| Crystal | Symmetry | System | Functional | Remark | Result |
|---|---|---|---|---|---|
| cubic AlIr | Pm-3m | free-standing (110) slab, 2.96 nm thick,, 14 atomic layers, 300 K, current along [1-10] | r2SCAN meta-GGA | not checked against measurements | ballistic conductance per unit width 9.89 G₀/nm; G_ballistic/A 0.259 ×10¹⁵ S/m²; per-area ballistic conductance ratio (G/A)/(G/A)_bulk 0.844; conductivity ratio σ/σ_bulk assuming equal, constant relaxation times 0.672 |
| cubic cobalt disilicide | Fm-3m | free-standing (111) slab, 0.61 nm thick,, 6 atomic layers, both faces Si-terminated and cut 0.77 Å above the next Co layer, with 8.2 O atoms/nm² adsorbed in an ordered layer on the top face, 300 K, current along [10-1] | r2SCAN meta-GGA | not checked against measurements | ballistic-limit G/W (chemical potential shift Δμ = -0.2 eV) 4.74 G₀/nm; ballistic-limit G/W (chemical potential shift Δμ = -0.1 eV) 6.22 G₀/nm; ballistic-limit G/W (chemical potential shift Δμ = +0.1 eV) 5.35 G₀/nm; ballistic-limit G/W (chemical potential shift Δμ = +0.2 eV) 4.81 G₀/nm |
| hexagonal molybdenum phosphide | P-6m2 | free-standing (10-10) slab, 1.12 nm thick,, 8 atomic layers, unlike faces with the top one P-terminated, with 9.7 Cl atoms/nm² adsorbed in an ordered layer on the top face, 300 K, current along [1-210] | PBEsol on rescaled r2SCAN geometries | not checked against measurements; the adsorbed atoms are so close that they probably repel and overlap | ballistic conductance per unit width 7.72 G₀/nm; G_ballistic/A 0.537 ×10¹⁵ S/m²; per-area ballistic conductance ratio (G/A)/(G/A)_bulk 0.856; conductivity ratio σ/σ_bulk assuming equal, constant relaxation times 0.586; ballistic conductance ratio G/G_clean (same crystallographic direction) 0.951 |
| WSi2 | I4/mmm | free-standing 0.23 nm thick (110) film, 1 atomic layer, 300 K, current along [1-10] | PBEsol on rescaled r2SCAN geometries | not checked against measurements | ballistic conductance per unit width 5.06 G₀/nm; G_ballistic/A 1.73 ×10¹⁵ S/m²; per-area ballistic conductance ratio (G/A)/(G/A)_bulk 12.5; conductivity ratio σ/σ_bulk assuming equal, constant relaxation times 16.1; relative contribution of the majority spin channel to the total ballistic conductance 40 % |
| hexagonal osmium | P6_3/mmc | free-standing (0001) slab, 4.1 nm thick,, 19 atomic layers, 300 K, current along [11-20] | RPBE on rescaled r2SCAN geometries | not checked against measurements; a lower magnetic state may have been missed | ballistic conductance per unit width 64.1 G₀/nm; G_ballistic/A 1.20 ×10¹⁵ S/m²; per-area ballistic conductance ratio (G/A)/(G/A)_bulk 1.03; conductivity ratio σ/σ_bulk assuming equal, constant relaxation times 0.967 |
| cubic rhodium | Fm-3m | free-standing (111) slab, 0.66 nm thick,, 3 atomic layers, 300 K, current along [10-1] | PBEsol + non-self-consistent spin-orbit coupling on rescaled r2SCAN geometries | not checked against measurements | ballistic conductance per unit width 17.5 G₀/nm; G_ballistic/A 2.07 ×10¹⁵ S/m²; per-area ballistic conductance ratio (G/A)/(G/A)_bulk 0.906; conductivity ratio σ/σ_bulk assuming equal, constant relaxation times 0.674 |
| tetragonal molybdenum disilicide | I4/mmm | free-standing (001) slab, 3.13 nm thick,, 24 atomic layers, both faces Si-terminated and cut 1.29 Å above the next Mo layer, 300 K, current along [110] | r2SCAN meta-GGA | not checked against measurements | ballistic conductance per unit width 6.95 G₀/nm; G_ballistic/A 0.172 ×10¹⁵ S/m²; per-area ballistic conductance ratio (G/A)/(G/A)_bulk 1.53; conductivity ratio σ/σ_bulk assuming equal, constant relaxation times 1.38 |
| cubic nickel monoaluminide | Pm-3m | free-standing (110) slab, 1.82 nm thick,, 9 atomic layers, with 8.6 H atoms/nm² adsorbed in an ordered layer on the top face, 300 K, current along [1-10] | PBEsol on rescaled r2SCAN geometries | not checked against measurements | ballistic conductance per unit width 17.3 G₀/nm; G_ballistic/A 0.735 ×10¹⁵ S/m²; per-area ballistic conductance ratio (G/A)/(G/A)_bulk 0.713; conductivity ratio σ/σ_bulk assuming equal, constant relaxation times 0.572; ballistic conductance ratio G/G_clean (same crystallographic direction) 0.812 |
| cubic rhodium aluminide | Pm-3m | free-standing (110) slab, 1.05 nm thick,, 5 atomic layers, with 8 N atoms/nm² adsorbed in an ordered layer on the top face, 300 K, current along [1-10] | r2SCAN meta-GGA | not checked against measurements; magnetic here, unlike the bulk, perhaps spuriously; functionals differ widely on its moments; the adsorbed layer is unstable against desorbing as molecules | ballistic conductance per unit width 4.89 G₀/nm; G_ballistic/A 0.360 ×10¹⁵ S/m²; per-area ballistic conductance ratio (G/A)/(G/A)_bulk 0.875; conductivity ratio σ/σ_bulk assuming equal, constant relaxation times 0.669; relative contribution of the majority spin channel to the total ballistic conductance 38 %; ballistic conductance ratio G/G_clean (same crystallographic direction) 0.929 |
| hexagonal palladium silicide | P-62m | free-standing (10-10) slab, 0.56 nm thick,, 7 atomic layers, both faces Pd-terminated and cut 0.34 Å above the next Si layer, 300 K, current along [0001] | RPBE on rescaled r2SCAN geometries | not checked against measurements | ballistic-limit G/W (chemical potential shift Δμ = -0.2 eV) 3.19 G₀/nm; ballistic-limit G/W (chemical potential shift Δμ = -0.1 eV) 3.09 G₀/nm; ballistic-limit G/W (chemical potential shift Δμ = +0.1 eV) 2.14 G₀/nm; ballistic-limit G/W (chemical potential shift Δμ = +0.2 eV) 2.33 G₀/nm |
| cubic tantalum | Im-3m | free-standing (100) slab, 0.66 nm thick,, 4 atomic layers, 300 K, current along [001] | r2SCAN meta-GGA | not checked against measurements | ballistic conductance per unit width 5.91 G₀/nm; G_ballistic/A 0.692 ×10¹⁵ S/m²; per-area ballistic conductance ratio (G/A)/(G/A)_bulk 0.393; conductivity ratio σ/σ_bulk assuming equal, constant relaxation times 0.259 |
| tetragonal copper dialuminide | I4/mcm | free-standing (100) slab, 0.8 nm thick,, 8 atomic layers, both faces Al-terminated and cut 1.09 Å above the next Al layer, 300 K, current along [001] | RPBE on rescaled r2SCAN geometries | not checked against measurements | ballistic-limit G/W (chemical potential shift Δμ = -0.2 eV) 8.93 G₀/nm; ballistic-limit G/W (chemical potential shift Δμ = -0.1 eV) 8.77 G₀/nm; ballistic-limit G/W (chemical potential shift Δμ = +0.1 eV) 8.43 G₀/nm; ballistic-limit G/W (chemical potential shift Δμ = +0.2 eV) 8.99 G₀/nm |
| cubic ruthenium monosilicide | Pm-3m | free-standing (111) slab, 0.42 nm thick,, 5 atomic layers, both faces Si-terminated, 300 K, current along [10-1] | PBEsol + non-self-consistent spin-orbit coupling on rescaled r2SCAN geometries | not checked against measurements | ballistic conductance per unit width 4.73 G₀/nm; G_ballistic/A 0.873 ×10¹⁵ S/m²; per-area ballistic conductance ratio (G/A)/(G/A)_bulk 2.03; conductivity ratio σ/σ_bulk assuming equal, constant relaxation times 1.30 |
| NbSi2 | P6222 | free-standing 0.37 nm thick (10-10) film, 5 atomic layers, both faces Si-terminated and cut 0.66 Å above the next Si layer, 300 K, current along [0001] | r2SCAN meta-GGA | not checked against measurements | ballistic-limit G/W (chemical potential shift Δμ = -0.2 eV) 1.87 G₀/nm; ballistic-limit G/W (chemical potential shift Δμ = -0.1 eV) 1.54 G₀/nm; ballistic-limit G/W (chemical potential shift Δμ = +0.1 eV) 2.29 G₀/nm; ballistic-limit G/W (chemical potential shift Δμ = +0.2 eV) 2.76 G₀/nm |
| Au | Fm-3m | free-standing 1.86 nm thick (100) film, 9 atomic layers, 300 K, current along [001] | r2SCAN meta-GGA | not checked against measurements | ballistic-limit G/W (chemical potential shift Δμ = -0.2 eV) 19.6 G₀/nm; ballistic-limit G/W (chemical potential shift Δμ = -0.1 eV) 19.4 G₀/nm; ballistic-limit G/W (chemical potential shift Δμ = +0.1 eV) 19.6 G₀/nm; ballistic-limit G/W (chemical potential shift Δμ = +0.2 eV) 20.4 G₀/nm |
| orthorhombic nickel monosilicide | Pnma | free-standing (001) slab, 1.11 nm thick,, 16 atomic layers, both faces Si-terminated and cut 0.59 Å above the next Ni layer, 300 K, current along [010] | RPBE on rescaled r2SCAN geometries | not checked against measurements | ballistic conductance per unit width 7.65 G₀/nm; G_ballistic/A 0.524 ×10¹⁵ S/m²; per-area ballistic conductance ratio (G/A)/(G/A)_bulk 0.930; conductivity ratio σ/σ_bulk assuming equal, constant relaxation times 0.687 |
| cubic nickel disilicide | Fm-3m | free-standing (111) slab, 0.62 nm thick,, 6 atomic layers, both faces Si-terminated and cut 0.78 Å above the next Ni layer, 300 K, current along [10-1] | r2SCAN meta-GGA | not checked against measurements; a slightly lower magnetic state may exist | ballistic-limit G/W (chemical potential shift Δμ = -0.2 eV) 3.50 G₀/nm; ballistic-limit G/W (chemical potential shift Δμ = -0.1 eV) 3.52 G₀/nm; ballistic-limit G/W (chemical potential shift Δμ = +0.1 eV) 5.63 G₀/nm; ballistic-limit G/W (chemical potential shift Δμ = +0.2 eV) 5.39 G₀/nm |
| hexagonal cobalt | P6_3/mmc | free-standing (0001) slab, 1.19 nm thick,, 6 atomic layers, 300 K, current along [1-100] | r2SCAN on rescaled PBEsol geometries | not checked against measurements; a lower magnetic state may have been missed | ballistic conductance per unit width 14.9 G₀/nm; G_ballistic/A 0.963 ×10¹⁵ S/m²; per-area ballistic conductance ratio (G/A)/(G/A)_bulk 0.936; conductivity ratio σ/σ_bulk assuming equal, constant relaxation times 1.11; relative contribution of the majority spin channel to the total ballistic conductance 55 % |
| Al3Sc | Pm-3m | free-standing 0.61 nm thick (100) film, 3 atomic layers, both faces Al-terminated, with 6 N atoms/nm² adsorbed in an ordered layer on the top face, 300 K, current along [010] | PBEsol on rescaled r2SCAN geometries | not checked against measurements | ballistic-limit G/W (chemical potential shift Δμ = -0.2 eV) 4.60 G₀/nm; ballistic-limit G/W (chemical potential shift Δμ = -0.1 eV) 3.63 G₀/nm; ballistic-limit G/W (chemical potential shift Δμ = +0.1 eV) 2.83 G₀/nm; ballistic-limit G/W (chemical potential shift Δμ = +0.2 eV) 2.96 G₀/nm |
| Nb | Im-3m | free-standing 1.16 nm thick (100) film, 7 atomic layers, 300 K, current along [001] | PBEsol on rescaled r2SCAN geometries | not checked against measurements | ballistic conductance per unit width 17.6 G₀/nm; G_ballistic/A 1.19 ×10¹⁵ S/m²; per-area ballistic conductance ratio (G/A)/(G/A)_bulk 0.600; conductivity ratio σ/σ_bulk assuming equal, constant relaxation times 0.462 |
| Mo | Im-3m | free-standing 2.23 nm thick (110) film, 10 atomic layers, 300 K, current along [001] | PBEsol on rescaled r2SCAN geometries | not checked against measurements | ballistic conductance per unit width 38.3 G₀/nm; G_ballistic/A 1.34 ×10¹⁵ S/m²; per-area ballistic conductance ratio (G/A)/(G/A)_bulk 1.02; conductivity ratio σ/σ_bulk assuming equal, constant relaxation times 0.892 |
| cubic cobalt aluminide | Pm-3m | free-standing (110) slab, 4.99 nm thick,, 25 atomic layers, 300 K, current along [1-10] | RPBE on rescaled PBEsol geometries | not checked against measurements | ballistic conductance per unit width 23.9 G₀/nm; G_ballistic/A 0.364 ×10¹⁵ S/m²; per-area ballistic conductance ratio (G/A)/(G/A)_bulk 0.869; conductivity ratio σ/σ_bulk assuming equal, constant relaxation times 0.740 |
| orthorhombic titanium monosilicide | Pnma | free-standing (001) slab, 1.25 nm thick,, 20 atomic layers, both faces Si/Ti-terminated and cut 1.13 Å above the next Si/Ti layer, 300 K, current along [100] | PBEsol on rescaled r2SCAN geometries | not checked against measurements | ballistic-limit G/W (chemical potential shift Δμ = -0.2 eV) 4.25 G₀/nm; ballistic-limit G/W (chemical potential shift Δμ = -0.1 eV) 3.09 G₀/nm; ballistic-limit G/W (chemical potential shift Δμ = +0.1 eV) 3.55 G₀/nm; ballistic-limit G/W (chemical potential shift Δμ = +0.2 eV) 3.73 G₀/nm |
| hexagonal tungsten carbide | P-6m2 | free-standing (0001) slab, 4.97 nm thick,, 35 atomic layers, both faces W-terminated, 300 K, current along [1-100] | PBEsol on rescaled r2SCAN geometries | not checked against measurements | ballistic-limit G/W (chemical potential shift Δμ = -0.2 eV) 26.4 G₀/nm; ballistic-limit G/W (chemical potential shift Δμ = -0.1 eV) 23.7 G₀/nm; ballistic-limit G/W (chemical potential shift Δμ = +0.1 eV) 18.5 G₀/nm; ballistic-limit G/W (chemical potential shift Δμ = +0.2 eV) 16.4 G₀/nm |